Within rev-vdW-DF2, cyclo[C(CH3)(SiH)CHCHCHCH]/HfSi(210) (Si termination, b < c < a) is found to have a shortest bond from adsorbate Si to surface Si of 2.33 Å, a shortest bond from adsorbate Si to surface Hf of 2.62 Å, a shortest bond from adsorbate H to surface Hf of 2.17 Å, a shortest bond from adsorbate C to surface Hf of 2.80 Å, a longest C-C bond length within the adsorbate of 1.54 Å and a C-Si bond length within the adsorbate of 1.98 Å. SiN(CH3)2/NbSi2(10-12) (Si-terminated) was studied in rev-vdW-DF2, where its shortest bond from adsorbate Si to surface Si equals 2.52 Å, its shortest bond from adsorbate Si to surface Nb equals 2.60 Å, its C-N bond length within the adsorbate equals 1.46 Å and its N-Si bond length within the adsorbate equals 1.71 Å.